Simulation summary

PET-OMat-S (machine-learned potential) run on MgCdZn2SeS3 [Cm] finished: formation energy = -0.88 eV per atom